First-principles data

According to hybrid DFT (HSE06), ZrTe2Br5 (space group C2/m, No. 12) has an assured density-of-states mass of the holes in HSE06 of 3.11 mₑ.